Calculated properties

interstitial V in amorphous Ru50Zr50, initial guess: largest voids, structure relaxed, mean across sites
functional: DFT-r2SCAN
remark: a learned potential made the glass
Bader charge of V at its equilibrium site: 0.43 e
Bader volume of V at its equilibrium site: 13.6 Å3
V magnetic moment at the energy minimum: 0.7 μ_B
first-neighbour distance of the V atom at its local energy minimum: 2.32 angstrom

Ti3SiC2 (titanium silicocarbide) (P63/mmc), vacancy-mediated vanadium diffusion, substitutional on the Si site, paired with V_Si
functional: DFT-r2SCAN
Bader atomic charge of vanadium in the transition-state configuration: -0.07 e
V magnetic moment at the saddle point: 1.90 μ_B
transition-state relaxation volume: 3.0 Å3
d_min(V-Ti) at the TS: 2.44 angstrom
d_min(V-Si) at the TS: 2.52 angstrom